| Formula | System | Method | Remark | Result |
|---|---|---|---|---|
| a vacancy of Se beside a vacancy of Se across the layer in free-standing monolayer 1T-ZrSe2 | - | r2SCAN+rVV10 | a shallow level, mostly set by the cell's size; depends on the cell's size; an unsure charge correction; such values missed their lab check | E(2+/1+) - E_VBM 0.41 eV; E_CBM - E(2+/1+) 0.43 eV; vacuum-referenced (+2/+1) charge transition level -5.58 eV |
| polar orthorhombic (Pca21) ZrO2 with Ga on 12.5% of the cation sites and F on 6.25% of the anion sites | stress-free, one quasi-random Zr28Ga4O60F4 cell, single domain, axis 1 the long one and 3 along the polarization as counted from fluorite | DFT-LDA | not checked against measurements; functionals disagree widely | 33 component of the piezoelectric stress tensor e -1.76 C/m2 |